Computed values

At the AM05 level, fluorite-type CoSi2 [Fm-3m] shows a min. optical phonon freq. at Γ (imag. as negative) of 353.7 cm^-1.